Computed values

| Compound | Case | Theory | Result |
|---|---|---|---|
| second transition state in the aqueous cleavage of the Si-O bond of Si(NH2)3-OSiH3 (a cluster model of silicon oxynitride) by HF | 3 further explicit waters, etchant at 1 mol/L, associative path; at this point: 2 H transfers | B3LYP-D4/C-PCM | Si–O(leaving group) distance 1.728 Å; unsigned wavenumber of the imaginary mode 494 1/cm |
| first transition state in the aqueous cleavage of the Si-O bond of Si(OH)2F-OH by HF | 3 further explicit waters, etchant at 1 mol/L, associative path; at this point: Si-F forms and 2 H transfers | B3LYP-D4/C-PCM | Si–O(leaving group) distance 1.651 Å; unsigned wavenumber of the imaginary mode 188 1/cm; silicon–fluorine separation along the forming bond 2.266 Å; entering group–reaction centre–leaving group angle 82 degrees |